DFT results

According to G₀W₀@r2SCAN, Zr$_2$GaN (zirconium gallium nitride) (#194) has a G0W0 electron lifetime at 2 eV of 7.6 fs, a G0W0 electron inelastic scattering length at 2 eV of 3.3 nm, a G0W0 electron inelastic scattering length at 5 eV of 0.6 nm, a τ$_h$ at 2 eV (G₀W₀) of 7.9 fs and a hole λ$_{inel}$ (2 eV, G₀W₀) of 2.2 nm.
At the DD-RSH-CAM with spin-orbit coupling level, ordered Ga$_{0.5}$Al$_{0.5}$F$_3$ (#148) shows an offset of the lowest direct gap above the band gap calculated with DD-RSH-CAM of 0.00 eV.
At the r2SCAN level, Lu$_2$PdC$_3$ (lutetium palladium carbide) (#129) shows a mean screening shift of the Pd 3d5/2 core level of 0.53 eV.
At the r2SCAN level, Ag$_4$SbAsS$_6$ (#8) shows a ΔH$_f$ of -0.1 eV/atom.
According to r2SCAN, Ga$_2$MgGeN$_4$ (#121) (temperature: 300) has a c-axis κ$_{lat}$ at 300 K from first-principles Boltzmann transport (r²SCAN) of 89.52 W m-1 K-1 and a r2SCAN isotope effect P = (κ$_{pure}$ − κ$_{nat}$)/κ$_{nat}$ on the lattice thermal conductivity at 300 K of 8.8 %.
At the r2SCAN level, the (110) face of fluorite-type Al$_2$Cu (#225) shows a work function of 4.6 eV.
According to PBEsol, Sc$_3$O$_4$ (scandium oxide) (#63) has a ΔH$_f$ of -3.4 eV/atom.
At the rev-vdW-DF2 level, Sb$_2$PTeI (#160) shows a density ρ of 5.83 g/cm3.
At the r2SCAN level, BePd$_2$S$_3$ (beryllium palladium sulfide) (#115) shows an average volume per atom of 17 A^3/atom.
According to r2SCAN+rVV10, KZn4As2P (R-3m) has a bulk modulus of 53 GPa.
At the HSE06 level, MgHfWO$_6$ (magnesium hafnium tungsten oxide) (#146) shows a calculated minimum vertical gap between the valence and conduction bands of 4.85 eV and a calculated energy gap including spin-orbit interaction of 4.67 eV.
According to r2SCAN+U, PuWO$_6$ (plutonium tungsten oxide) (#148) has a maximum atomic magnetic moment μ$_{max}$ of 1.99 μ_B, a saturation magnetic polarisation J$_s$ of 0.00 T and an E(lowest non-FM order) − E(FM) of -2 meV per magnetic atom.